1. MnAu4Ag in P4/mmm, (101) surface, 9.4 Å film: HSE06 (remark: not the ground state; doubtful) electronic DOS in a window of about ±0.2 eV centered on the Fermi energy 0.282 states/eV per atom, spin polarisation in the vicinity of the Fermi level 7.37 %
2. BaZn in Pm-3m, (110) surface, 5.6 Å film: PBEsol vacuum work function 2.45 eV
3. PuBr3 in Cmcm, sheet, 2 layers: LDA+U conduction band minimum below the vacuum level 5.23 eV
4. magnesium gallium arsenide (MgGaAs) in C2, monoclinic, (100) face, 3.7 Å thick film: HSE12s IP 4.52 eV